GGA-PBEsol gives the (101) surface of AgCu9 in P4/mmm (5.1 Å film) (remark: doubtful: the k-mesh, or the interpolation on it, may be too coarse) an average DOS within approximately ±0.2 eV of the Fermi level of 0.318 states/eV per atom.
vdW-DF3-opt1 gives the (110) surface plane of cobalt nickel arsenide (CoNiAs) in F-43m (thickness t = 9.5 Å) an average DOS within approximately ±0.2 eV of the Fermi level of 0.658 states/eV per atom.
LDA predicts that a (110) film of ZrAuGa (about 13 Å thick, with Tl for the outermost Ga) has an average DOS within approximately ±0.2 eV of the Fermi level of 0.653 states/eV per atom.
HSE gives the (10-11) surface plane of Nb-Ni compound Nb6Ni7 in R-3m (thickness t = 12.4 Å) an average DOS within approximately ±0.2 eV of the Fermi level of 0.736 states/eV per atom.
GGA-PBEsol predicts that the (001) surface plane of Pt-Ni-Zn compound PtNiZn3 in C2/c (thickness t = 6.4 Å) has an average DOS within approximately ±0.2 eV of the Fermi level of 0.490 states/eV per atom.
BLYP predicts that the (110) surface of WRu2Zn in Fm-3m (4.3 Å film) has an average DOS within approximately ±0.2 eV of the Fermi level of 0.881 states/eV per atom.
r²SCAN predicts that the (010) surface plane of hafnium copper germanide (Hf2CuGe) in P21/m (thickness t = 3.7 Å) has an average DOS within approximately ±0.2 eV of the Fermi level of 1.094 states/eV per atom.
BEEF-vdW predicts that the (010) NiPt5GeSi2 surface in Amm2 (thickness t = 5.8 Å) has an average DOS within approximately ±0.2 eV of the Fermi level of 0.542 states/eV per atom.
r2SCAN+SOC gives titanium aluminum antimonide (Ti4AlSb) in C2/m an average DOS within approximately ±0.2 eV of the Fermi level of 0.822 states/eV per atom.
r²SCAN predicts that a (111) slab of Ti-Rh compound TiRh3 (approx. thickness 13 Å, Zn instead of the outermost Rh) has an average DOS within approximately ±0.2 eV of the Fermi level of 0.608 states/eV per atom.
HSE predicts that the (110) surface plane of Zr-Nb-Rh compound Zr2NbRh in P4/mmm (thickness t = 9.3 Å) has an average DOS within approximately ±0.2 eV of the Fermi level of 0.710 states/eV per atom.
HSE predicts that the (10-10) surface plane of Pd-Ag compound Pd2Ag7 in P-31m (thickness t = 8.5 Å) (remark: doubtful) has an average DOS within approximately ±0.2 eV of the Fermi level of 0.291 states/eV per atom.
r²SCAN predicts that a (10-10) slab of Pr-Cd compound PrCd2 (approx. thickness 9 Å, Pb instead of the outermost Cd) has an average DOS within approximately ±0.2 eV of the Fermi level of 1.056 states/eV per atom, a spin polarization around the Fermi energy of 72.65 % and a largest single-site spin moment (m_max) of 2.426 μB.
GGA-PBEsol gives the (001) surface plane of Mg-Fe-Sn compound MgFe4Sn6 in I-42m (thickness t = 9.5 Å) an average DOS within approximately ±0.2 eV of the Fermi level of 0.807 states/eV per atom and a largest single-site spin moment (m_max) of 2.092 μB.
HSE predicts that the (110) surface plane of Hf-Ti-Mo-Pd compound HfTiMoPd in P4mm (thickness t = 9.1 Å) has an average DOS within approximately ±0.2 eV of the Fermi level of 0.517 states/eV per atom.
r²SCAN predicts that the (001) surface of Hf2RuAu6 in C2/m (6.2 Å film) has an average DOS within approximately ±0.2 eV of the Fermi level of 0.636 states/eV per atom.
r2SCAN-L predicts that a sheet of TiSnSe2Te2 in P2/m (1 layer) (remark: doubtful: the k-mesh, or the interpolation on it, may be too coarse) has an average DOS within approximately ±0.2 eV of the Fermi level of 0.283 states/eV per atom.
GGA-PBEsol gives the Nb-Ni-Cu-Al compound NbNiCuAl in F-43m an average DOS within approximately ±0.2 eV of the Fermi level of 0.582 states/eV per atom, a mean carrier speed at the Fermi energy of 3.803 10⁵ m/s, a G_VRH of 54.73 GPa, a Young's modulus (Voigt–Reuss–Hill average) of 149.4 GPa, an elastic constant C11 of 218.9 GPa and an elastic constant C12 of 166.6 GPa.
r²SCAN predicts that the (110) surface of TaRu3Ge2 in P4/mmm (8.5 Å film) has an average DOS within approximately ±0.2 eV of the Fermi level of 0.376 states/eV per atom.
r2SCAN+SOC predicts that the (100) surface plane of Pd-Ag compound PdAg3 in Pmmn (thickness t = 9.3 Å) has an average DOS within approximately ±0.2 eV of the Fermi level of 0.304 states/eV per atom.
HSE gives the (110) surface of LaYInGa in P4mm (10.4 Å film) an average DOS within approximately ±0.2 eV of the Fermi level of 0.589 states/eV per atom.
r²SCAN predicts that Ir3Co in Imm2 has an average DOS within approximately ±0.2 eV of the Fermi level of 0.751 states/eV per atom, a mean carrier speed at the Fermi energy of 4.617 10⁵ m/s, a spin polarization around the Fermi energy of -25.67 % and a largest single-site spin moment (m_max) of 2.156 μB.
r²SCAN predicts that the (001) surface of Sc2Ge in P4/nmm (7.4 Å film) has an average DOS within approximately ±0.2 eV of the Fermi level of 0.374 states/eV per atom.
LDA predicts that the (100) surface plane of W-Mo compound WMo in P4/nmm (thickness t = 11.1 Å) (remark: doubtful) has an average DOS within approximately ±0.2 eV of the Fermi level of 0.725 states/eV per atom.